crystal	case	functional	remark	result
bare Ge(100), with buckled dimers (p(2×2))	surface Ge atom (bonded to 3 Ge, and to O of the adsorbate; 0.6 Å below the adsorbate-free surface's top heavy atom) beside intact adsorbed acetylacetone (enol), coverage 0.78 per nm²	HSE06 ΔSCF on r2SCAN+rVV10 geometries	a 3p hole stands in for the 3d one	core-level Ge 3d5/2 binding energy (from the vacuum level of the adsorbate-free surface, calibrated to one measured line) 34.21 eV; core-level Ge 3d5/2 binding-energy shift (relative to the substrate's own line) 0.38 eV
amorphous indium gallium zinc oxide with an atomic ratio of In:Ga:Zn = 2:2:1	O atom (bonded to 4 In at 2.11 to 2.28 Å), defect-free, quenched sample 7	r2SCAN with semicore states	such values missed their lab check; a learned potential made the glass; the sign means little, as η is near 1	quadrupole coupling C_Q of ¹⁷O 2.01 MHz
(01-12) InF3 surface	ligand transfer F* + SiHCl(CH3)2 → Cl* + SiHF(CH3)2, which hands Cl to a top In atom (originally bonded to 6 F), 1.17 nm² cell	r2SCAN+rVV10	this method missed its lab check on barriers	activation barrier (from the adsorbed state) 0.25 eV; transition-state energy (relative to the separated reactants) -0.28 eV; reverse barrier (from the adsorbed products) 0.92 eV; overall barrier (largest rise from any state to a later one, desorption included) 0.49 eV
Cu3Au-type HfRh3	-	RPBE + Boltzmann transport with electron-phonon scattering	the same calculation in r2SCAN missed its lab check	phonon-limited resistivity at 295 K 13.3 μΩ cm; electron mean free path at 295 K, as ρλ over the phonon-limited resistivity 5.56 nm